Calculated properties

crystal	system	method	remark	result
amorphous SiO$_{2}$ surface at a coverage of 4.1 OH per nm²	N atom (in a molecule with no bond to the surface; bonded to 2 C and Hf; one of 3 alike) of intact adsorbed HfCp(NMe2)3, adsorption density 0.69 nm⁻²	HSE06 ΔSCF on r2SCAN+rVV10 geometries	its lab check passed, but had no case like this; one small patch, and a learned potential made the glass; the surface is metastable, as it has a lower form; at best metastable, as a reacted form is lower	N 1s binding energy (referenced to the vacuum level of the adsorbate-free surface, calibrated to one measured line) 403.49 eV
β-Si$_{3}$N$_{4}$(0001) surface with 6.0 NH$_{2}$ and 6.0 NH groups per nm²	surface N atom (bonded to 2 H and Si, and to Hf of the adsorbate; 0.1 Å above the adsorbate-free surface's top heavy atom; one of 3 alike) beside the adsorbed product of the step N-HfCl2(NH2)* + NH3 → N-HfCl(NH2)2* + HCl (earlier: HfCl4 binds at N-H and loses Cl as HCl, then NH3 replaces the grafted group's Cl with NH2, releasing HCl), adsorption density 0.67 nm⁻²	HSE06 ΔSCF on r2SCAN+rVV10 geometries	its lab check passed, but had no case like this; the product may have lower forms	N 1s binding energy (referenced to the vacuum level of the adsorbate-free surface, calibrated to one measured line) 402.12 eV; N 1s BE shift from the substrate signal 1.68 eV